Computed values

* rhombohedral lithium hexafluoroplumbate(IV) (space group R3), neutral vacancy on the fluorine sublattice (site 2 of 2), 36-atom cell, from the pure elements: HSE06 hybrid DFT formation energy E_f 2.80 eV
* monoclinic Ga2In4P3Sb3 (space group C2), neutral phosphorus-on-indium antisite defect (site 2 of 2), 24-atom cell, from the pure elements: BLYP (remark: doubtful: it includes the strain energy of another functional's geometry) formation energy E_f 1.58 eV
* tetragonal Cu4AgCo(110) slab (space group P4mm), 5.5 Å film: HISS (remark: doubtful: it includes the strain energy of another functional's geometry) surface formation energy 1.12 J/m²
* monoclinic La4Te2SeS (space group P2/m), neutral vacancy on the lanthanum sublattice (next to 1 S, 2 Se and 3 Te), 32-atom cell, from the pure elements: BLYP (remark: doubtful: it includes the strain energy of another functional's geometry) formation energy E_f 1.21 eV
* orthorhombic Pt3B (space group P222_1): HSE06 hybrid DFT average DOS within approximately ±0.4 eV of the Fermi level 0.343 states/eV per atom
* tetragonal CuAgCs2Br6 (space group I4/mmm): PET-OMat-S (machine-learned potential) G_Hill 5.56 GPa, VRH-averaged elastic modulus E 14.29 GPa, elastic stiffness coefficient c11 23.44 GPa, elastic stiffness coefficient c12 11.12 GPa, elastic stiffness coefficient c13 3.89 GPa, elastic stiffness coefficient c33 17.66 GPa
* Ru2NiCuAl4 (space group I4mm): GGA-PBEsol E_form -0.58 eV/atom
* Zr3Ti3SiAs2 (space group P-62m): GGA-PBEsol bulk modulus B 150 GPa
* rhombohedral Pd2Mo(0001) slab (space group R-3m), 13.4 Å film: BLYP average DOS within approximately ±0.2 eV of the Fermi level 1.049 states/eV per atom
* tetragonal ZnPd9Cr2 (space group P4/mmm), molybdenum-on-chromium substitution, 1 in 8: GGA-PBEsol (remark: not the ground state) lattice parameter a 3.841 Å, c 11.55 Å, average bond length at the dopant site (12 nearest neighbors) 2.702 Å, volume change per atom 0.409 %
* orthorhombic ZnBeSe2(010) slab (space group Pmc2_1), 19.8 Å film: r2SCAN meta-GGA surface formation energy 0.47 J/m²
* trigonal Cu2PtC6N8H6 (space group P-3m1): rVV10 calculated largest eigenvalue gap in the neighborhood of the Fermi level 2.151 eV, calculated energy gap between occupied and unoccupied states 2.151 eV